Simulation summary

Within rev-vdW-DF2//r2SCAN+rVV10, (cyclopentadienyl)tris(dimethylamido)hafnium adsorbed on a full inhibitor layer of butyl(dimethylamino)dimethylsilane (bound by SiMe2(nBu)(NMe2) + H* → SiC6H15* + C2H7N; 2.5 per nm²) on amorphous HfO₂ surface with an OH density of 6.7 nm⁻² (1.19 nm² cell) (remark: not checked against measurements; one patch of a glass that a learned potential made) is found to have a molecular adsorption energy (negative if bound) of -0.70 eV.